Simulation summary

- AuTe4Y5 [I4/m]: r²SCAN+rVV10 wavelength (dip in reflectance) 470 nm, reflectance (dip in reflectance) 25 %
- Pd2RuY5 [Pbam]: r²SCAN wavelength (dip in reflectance) 520 nm, reflectance (dip in reflectance) 45 %
- LaPd5P [P4/mmm]: r²SCAN wavelength (dip in reflectance) 690 nm, reflectance (dip in reflectance) 49 %
- In4Pt4Sr3 [Immm]: r²SCAN wavelength (dip in reflectance) 470 nm, reflectance (dip in reflectance) 40 %
- La2Pd3Ga [Fmmm]: r²SCAN wavelength (dip in reflectance) 510 nm, reflectance (dip in reflectance) 42 %
- Ba3In2Sn4Zn2 [P-3m1]: r²SCAN wavelength (dip in reflectance) 430 nm, reflectance (dip in reflectance) 47 %
- Cu6In6Sc [Immm]: r²SCAN wavelength (dip in reflectance) 650 nm, reflectance (dip in reflectance) 58 %
- Cu2In4Sr3 [C2/m]: r²SCAN wavelength (dip in reflectance) 410 nm, reflectance (dip in reflectance) 42 %